First-principles data

We ran r2SCAN+SOC on hexagonal close-packed Os (remark: not checked against measurements) and found that its ballistic conductance per area (across the (0001) plane) is 1.37 ×10¹⁵ S/m², its ballistic conductance per area (across the (10-10) plane) is 1.07 ×10¹⁵ S/m², its ballistic conductance per area (across the (11-20) plane) is 1.10 ×10¹⁵ S/m², its ballistic conductance per area (across the (10-11) plane) is 1.28 ×10¹⁵ S/m² and its ballistic conductance per area (mean over all planes) is 1.28 ×10¹⁵ S/m².
We ran RPBE on Cl substituting for Ni at the Σ3 (111)[1-10] symmetric tilt grain boundary in fluorite NiSi2 (one solute atom per 0.88 nm²) (remark: not checked against measurements) and found that its Rice-Wang change in the work of separation per solute atom (negative if embrittling) (solute at its most stable site on either fracture surface) is -2.42 eV.
When layered hexagonal (held flat) GaN with Mg on 16.7% of the cation sites and Hf on 16.7% of the cation sites (stress-free, one quasi-random Ga32Mg8Hf8N48 cell) is calculated with DFT-PBEsol (remark: the same calculation in HSE06 missed its lab check), the calculated band gap (counting any defect levels) is 1.38 eV.
We ran optB88-vdW//rev-vdW-DF2 on SiClI3 on Si-terminated NbSi2(10-12) (remark: the same calculation in rev-vdW-DF2 missed its lab check on binding energies) and found that its harmonic free energy of adsorption at 10 Pa (200 °C) is 0.45 eV, its harmonic free energy of adsorption at 10 Pa (300 °C) is 0.72 eV and its harmonic free energy of adsorption at 10 Pa (400 °C) is 0.98 eV.
When the transition state of the gas-phase protolysis Cu(iPr-amd) + CH3OH → Cu(CH3O) + HiPr-amd (singlet path; HiPr-amd: N,N'-diisopropylacetamidine, iPr-amd: N,N'-diisopropylacetamidinate) is calculated with ωB97X-D3(BJ), the H-N distance (forming bond) is 1.42 Å and the H-N Mayer bond order (forming bond) is 0.34.
We ran HISS on O-site F in amorphous In-Zn mixed oxide ([In]:[Zn] = 1:3) (first shell of the O site before the defect is introduced: Zn at 2.02 Å, In at 2.11, 2.11 and 2.45 Å) (remark: a learned potential made the glass; not checked against measurements; one site in one model) and found that its reaction energy of filling the O vacancy (negative if favourable) (from ½F2, charge 0 when empty and +1 when filled, Fermi level at the conduction band minimum) is -4.87 eV and its reaction energy of filling the O vacancy (negative if favourable) (from ½F2, charge +2 when empty and +1 when filled, Fermi level at the conduction band minimum) is -4.43 eV.
When the gas-phase reaction NbH5 + NH3 → NbH4(NH2) + H2 is calculated with transition-state theory on r2SCAN-D4//ωB97M-V (remark: not checked against measurements; the reactants first form a complex; the barrier from the reactants' complex may be much higher; at the collision or kT/h limit), the log10 of the rate per molecule in s⁻¹ under 100 Pa of the co-reactant (200 °C) is 7.0, the log10 of the rate per molecule in s⁻¹ under 100 Pa of the co-reactant (300 °C) is 7.0 and the log10 of the rate per molecule in s⁻¹ under 100 Pa of the co-reactant (400 °C) is 6.9.
When GaN:Zn (P6_3mc, N_Zn = 9.2×10²⁰ cm⁻³, substitutional on 2.08% of the Ga sublattice) (regularly spaced neutral dopants, constrained to the pristine r2SCAN cell, no SO coupling) is calculated with LAK on r2SCAN geometries (remark: not checked against measurements), the number of free holes per dopant is 1.
When TlCu2Se2 in I4/mmm (r2SCAN structure) is calculated with r2SCAN + Boltzmann transport with a constant mean free path (remark: not checked against measurements), the transverse orbital magnetoresistance Δρ/ρ (averaged over three axes, with field times mean free path at 100 T nm) is 1.1 %, the transverse orbital magnetoresistance Δρ/ρ (averaged over three axes, with field times mean free path at 1000 T nm) is 40 %, the longitudinal orbital magnetoresistance Δρ/ρ (averaged over three axes, with field times mean free path at 100 T nm) is 0.63 % and the longitudinal orbital magnetoresistance Δρ/ρ (averaged over three axes, with field times mean free path at 1000 T nm) is 22 %.
When H loss from CH3NCH* to give CH3NC* and H* on Si-terminated C49-TiSi2(021) (a axis shortest, b axis longest) is calculated with RPBE//rev-vdW-DF2 (remark: not checked against measurements), the reaction energy (each species adsorbed separately) is 0.53 eV.
We ran CCSD(T)//ωB97X-D3(BJ) on I atom loss from gaseous MoOI2 to form MoOI (remark: not checked against measurements; some of this molecule's thresholds have a large triples correction) and found that its bond dissociation energy at 0 K is 3.09 eV.
When the reaction Co(iPr-amd)* + H* → Co* + HiPr-amd* on Al/Co-terminated CoAl(110) (HiPr-amd: N,N'-diisopropylacetamidine, iPr-amd: N,N'-diisopropylacetamidinate) is calculated with optB88-vdW//rev-vdW-DF2 (remark: the same calculation in rev-vdW-DF2 missed its lab check; the program warned about an electronic state; the saddle is only one stage's, and another may be higher; DFT didn't follow the whole path), the activation barrier from the separately adsorbed reactants is 1.51 eV.
We ran ωB97M-V/C-PCM//B3LYP-D4 on the aqueous reaction H2O + [Si(OH)3(OAl(OH)3)]⁻ → Si(OH)4 + [Al(OH)4]⁻ (solutes in molecular (undissociated) form, 1 M in pure water, implicit solvation only) (remark: checked against only a few measurements) and found that its Gibbs energy of reaction at 25 °C is 31.6 kJ/mol.
We ran DFT-PBEsol on the band of the bend of OH bonded to two Hf (the 5th highest in wavenumber of 5 such; one mode per cell) at the reacting site after the step O-H* + HfI4 → O-HfI3* + HI on HfO2(-111) (monoclinic, hydroxylated, terminal OH 2.3/nm², bridging OH 2.3/nm²) (cell area 1.3 nm²) (remark: such values missed their lab check in r2SCAN+rVV10; the product may have lower forms) and found that its harmonic wavenumber is 586 cm-1.
We ran ωB97M-V//ωB97X-D3(BJ) on the gas-phase dissociative ionization e⁻ + TiH(NHMe)3 → TiH(NHMe)2 + NHMe⁺ (rearranged) + 2 e⁻ (remark: not checked against measurements) and found that its thermochemical threshold energy at 0 K is 9.44 eV.
We ran r2SCAN with half a core hole on an O atom (neighbours Ga at 1.86 Å (which has 5 O), In at 2.07 Å (5 O), In at 2.17 Å (6 O)) in amorphous ternary oxide containing indium and gallium in a mole ratio of 3 to 1 (pristine, quenched model 4, 1 eV broadening, energies calibrated against the measured ZnO peak) (remark: such values missed their lab check; a learned potential made the glass) and found that its onset of the O K-edge absorption (where the cross-section reaches 0.25 Mb) is 531.51 eV, its centroid of the O K-edge absorption (over 528 to 548 eV) is 538.98 eV, its peak energy of the O K-edge absorption (1st of 3 peaks) is 535.5 eV, its peak energy of the O K-edge absorption (2nd of 3 peaks) is 538.0 eV and its peak energy of the O K-edge absorption (3rd of 3 peaks) is 541.5 eV.
When an isolated slab with 6 metal-atom layers built from bulk P42/nmc ZrO2 in the (110) orientation (Miller indices referred to a 3.6 × 3.6 × 5.2 Å cell, 1×2 surface cell, clean surfaces, symmetry-constrained) is calculated with r2SCAN+rVV10 (remark: not checked against measurements; keeps its phase only while its symmetry is held; the k-mesh can miss a band edge), the ionisation energy (mean of both faces) is 7.97 eV, the electron affinity (mean of both faces) is 3.93 eV and the calculated band gap (counting any surface states) is 4.05 eV.
We ran r2SCAN ΔSCF on r2SCAN+rVV10 geometries on a C atom (bonded to 3 H and Zn; one of 2 alike) of intact adsorbed ZnMe2 on β-Si3N4(0001) with 6.0 NH2 and 6.0 NH per nm² (coverage 0.67 per nm²) (remark: its lab check passed, but had no case like this) and found that its core-level C 1s binding energy (from the vacuum level of the adsorbate-free surface, calibrated to one measured line) is 287.20 eV.
When interstitial zinc at the 90° Shockley partial with an gallium core in cubic GaAs in F-43m (Burgers vector 1/6⟨112⟩, line along ⟨110⟩, glide plane (111), core structure: glide set, with the double-period reconstruction, one defect per 16.0 Å of line) is calculated with HSE06 on r2SCAN geometries (remark: not checked against measurements; includes the potential of a charged line, which depends on the cell), the transition level above the bulk valence band (+2/0, at the core) is 0.82 eV.
We ran PBE0-D3(BJ)/SMD//B3LYP-D4 on the aqueous cleavage of the B-N bond of B(OH)2-NHSiH3 (a cluster model of SiBN) by F⁻ (3 further explicit waters, etchant at 1 mol/L, associative path) (remark: this method missed its lab check) and found that its Gibbs energy of the fourth transition state relative to the separated reactants (B-N breaks, 25 °C) is 69.1 kJ/mol and its Gibbs energy of the product complex relative to the separated reactants (25 °C) is 14.0 kJ/mol.
When the reaction Si-N + H2O → Si-OH + H-N of one molecule with one Si-N bond in a-SiCN:H (21 at.% H, Si46N32C26H28) (at one 1.79 Å bond picked for a low transition state and for a low product, with the attacked Si bonded to 1 H and 3 N, and the leaving N to 3 Si at angles of 89° and 120° to the bond, with the molecule beside it, before it reacts) is calculated with r2SCAN+rVV10 (remark: the glass is a bond-switching model), the Bader charge of the attacked Si is 2.97 e, the Bader charge of the leaving N is -2.31 e, the Bader charge of the molecule's O is -1.27 e and the Bader charge of the transferred H is 0.61 e.
When GaN(0001), with OH on three in four of the top Ga atoms and H2O on the rest, after adsorbing 7.6 HF per nm² (1.05 nm² cell) is calculated with rev-vdW-DF2//r2SCAN+rVV10 (remark: a rebuilt layer, which a real surface needn't reach; the polar slab has an unscreened field; the starting surface has a lower form), the shift of the vacuum level from the unmodified surface (against the potential deep in the slab) is 0.82 eV.
We ran r2SCAN+rVV10 on SiH3Cl adsorbed on amorphous SiO2 with 4.1 OH per 100 Å² of surface (1.45 nm² supercell) (remark: not checked against measurements; one patch of a glass that a learned potential made; the slab has a lower form) and found that its molecular adsorption energy (negative if bound) is -0.55 eV.
We ran ωB97M-V//ωB97X-D3(BJ) on the gas-phase dissociative electron attachment e⁻ + InMeEt → InEt + CH3⁻ (remark: not checked against measurements) and found that its thermochemical threshold energy at 0 K is 1.12 eV.
When one H2 molecule in vitreous Al2O3 (min.-energy site, 1 cell, d(center–nearest atom) = 2.46 Å in pristine glass, min. contact d(H···O) = 2.15 Å) is calculated with r2SCAN on r2SCAN+rVV10 geometries (remark: not checked against measurements; a learned potential made the glass), the solution energy (from the free gas, negative if bound) is 0.06 eV.
We ran ωB97M-V//PBE0-D3(BJ) on the gas-phase reaction HfCl3(NHiPr) → HfHCl3 + HN=CMe2 (remark: not checked against measurements; the saddle lies below the separated products) and found that its activation enthalpy at 298 K (one step) is 149.3 kJ/mol, its Gibbs energy of activation at 298 K and 1 bar (one step) is 152 kJ/mol, its Gibbs energy of activation at 500 K and 1 bar (one step) is 152 kJ/mol and its Gibbs energy of activation at 700 K and 1 bar (one step) is 153 kJ/mol.
When IrSi(011) (Si termination, axes b < a < c) with a NH adlayer (surface cell area 1.57 nm²) is calculated with rev-vdW-DF2 (remark: not checked against measurements; lies above a mixture of thinner and denser layers in rev-vdW-DF2), the mean formation energy per adsorbate (2.5 per nm², against NH3(g) and H2(g)) is 0.42 eV, the mean formation energy per adsorbate (5.1 per nm², against NH3(g) and H2(g)) is 0.36 eV and the mean formation energy per adsorbate (7.6 per nm², against NH3(g) and H2(g)) is 0.31 eV.
We ran RPBE//rev-vdW-DF2 on the reaction MoO2(NH)Cl* → MoO2(NH)* + Cl* on Mo/N-terminated β-Mo2N(001) (remark: the program warned about an electronic state) and found that its activation barrier from the adsorbed reactant is 0.19 eV.
When NiO(EtCp) adsorbed on Ni(111) is calculated with r2SCAN+rVV10//rev-vdW-DF2 (remark: the same calculation in rev-vdW-DF2 missed its lab check), the formation energy (against Ni(s), CH4(g), H2O(g) and H2(g)) is 6.73 eV.
We ran transition-state theory on r2SCAN+rVV10 (no better than guessing on published processes) on the initial uptake of tetrakis(dimethylamido)hafnium after the inhibitor 1,2,4-triazole (100 Pa; a full layer wherever it stays) on bare W(110) versus amorphous HfO2 with 6.7 OH per nm² (precursor at 10 Pa) (remark: this method missed its lab check on sticking probabilities; first steps on ideal surfaces, not a film's selectivity; one patch of a glass that a learned potential made; the limits are for a further step that takes 1 s or no time; this approach missed its lab check on selectivity; uptake on W(110) may be too high) and found that its lower limit of log10 of the uptake rate on W(110) over that on HfO2 (150 °C) is 0.1 and its upper limit of log10 of the uptake rate on W(110) over that on HfO2 (150 °C) is 2.3.
We ran CCSD(T)//PBE0-D3(BJ) on the gas-phase reaction PdF2 → PdF + F (remark: not checked against measurements; spin-orbit coupling is treated only roughly; a ground state's spin is unsure) and found that its bond dissociation enthalpy at 298 K is 289.0 kJ/mol.
When an Er-on-In substitution in zinc-blende InP (charge state 0, 1×10²⁰ defects per cm³) is calculated with PBEsol (partly with r2SCAN force constants) + T-matrix and Boltzmann transport (remark: the same calculation in r2SCAN missed its lab check), the mean phonon-defect scattering rate (0.5 THz) is 0.16 ns⁻¹, the mean phonon-defect scattering rate (1 THz) is 5.5 ns⁻¹, the mean phonon-defect scattering rate (1.5 THz) is 89 ns⁻¹, the mean phonon-defect scattering rate (2 THz) is 38 ns⁻¹ and the mean phonon-defect scattering rate (3 THz) is 2.4 ns⁻¹.